Calculated properties

Zn2Ga2Sn2Sb5As in No. 5 was studied in PET-OMat-S (machine-learned potential), where its cell volume per atom equals 30.9 Å³ per atom.
Mg2CdZnTe4 in No. 82 was studied in r²SCAN, where its a equals 6.402 Å, its unit-cell edge length c equals 12.79 Å, its density ρ equals 4.666 g/cm^3 and its mean nearest-neighbor separation equals 2.719 Å.
La2Y2O4TeSe in Amm2 (+2% biaxial strain in the (001) plane, other dimensions held) was studied in PBEsol (remark: without LO-TO splitting), where its highest optical phonon frequency at Γ equals 549 cm⁻¹.
Within LDA, TaNi6Sn in No. 123 (+2% equibiaxial strain in (110), other strain components zero) is found to have a theoretical band gap of 0.00 eV.
AgHg2Cu3 in No. 164 was studied in LDA (remark: doubtful: it includes the strain energy of another functional's geometry), where its ΔEf equals 0.09 eV atom⁻¹.
Mg2Cu3In in No. 65 was studied in HSE06 (remark: without LO-TO splitting), where its highest optical phonon frequency at Γ equals 270 cm⁻¹.
Ta6C5 in No. 12 was studied in PBEsol, where its electronic density of states near the Fermi level (within about 0.4 eV) equals 0.315 states/eV per atom, its VRH shear modulus G equals 187.3 GPa, its Young's modulus (Voigt–Reuss–Hill average) equals 462.1 GPa, its Voigt-Reuss-Hill Poisson ratio ν_VRH equals 0.234, its aggregate compressional wave velocity VP equals 6.062 km s⁻¹ and its transverse sound velocity vt of the polycrystalline aggregate equals 3.574 km s⁻¹.
PdFeOTe in No. 129 (uniaxially strained by -1.5% along [110]) was studied in PBEsol, where its magnetic moment per atom equals 0.77 μB/atom.
Within HSE06, AgAuIn2Te4 in No. 42 is found to have a theoretical band gap of 1.66 eV.
Mg5ZnSe in No. 123 was studied in HSEsol, where its cell volume per atom equals 21.8 Å³ per atom.
Fe3Co2 in No. 69 was studied in EAM (force field), where its cell volume per atom equals 11.4 Å³ per atom.
Ca2Cu2SbAs in No. 187 was studied in PBEsol, where its cell volume per atom equals 21.0 Å³ per atom.
Within HSE06, TaZr2Mn in No. 71 is found to have a theoretical band gap of 0.00 eV.
Within PBEsol, CsMg4PAs2 in No. 123 (under an applied pressure of 3 GPa) (remark: without LO-TO splitting) is found to have a highest optical phonon frequency at Γ of 333 cm⁻¹.
Within GW (G0W0@PBE), chlorine azide (N3Cl) in No. 36 is found to have a theoretical band gap of 5.90 eV.
Pb3CdTe4 in No. 123 was studied in PET-MAD-S 1.6 (machine-learned potential) (remark: without LO-TO splitting), where its highest optical phonon frequency at Γ equals 120 cm⁻¹.
In the lab, unstrained AgGaO2 (β, Pna21) shows a band gap of 2.1 eV. delafossite silver gallium oxide in No. 166 ([1-100], [11-20] shear strain component = +6.75%) was studied in GW (G0W0@PBEsol), where its theoretical Eg (direct) equals 2.992 eV.
Within r²SCAN, Cs2SrSnTe4 in No. 121 (remark: without LO-TO splitting) is found to have a highest optical phonon frequency at Γ of 179 cm⁻¹.
Na2HfBrI5 in No. 107 was studied in HSE06, where its theoretical Eg (direct) equals 2.931 eV.
Within HSE06, WFe3Si2 in No. 123 (uniaxially strained by +0.75% along [100]) is found to have a cell volume per atom of 10.9 Å³ per atom.
Within r²SCAN, BaMg3La2 in No. 123 is found to have an electronic density of states near the Fermi level (within about 0.2 eV) of 0.916 states/eV per atom.
Within r²SCAN+D3(BJ), CdHg3O4 in Pm is found to have a cell volume per atom of 15.3 Å³ per atom.
Ti2MoAl in No. 131 was studied in PBEsol+DMFT, where its largest persistent d-electron local moment in the paramagnet equals 0.251 Bohr magnetons, its highest instantaneous on-site magnetic moment of the d electrons equals 1.765 Bohr magnetons and its m*/m_band equals 1.239.
BaNbP2O8 in No. 12 was studied in PBEsol, where its cell volume per atom equals 14.4 Å³ per atom.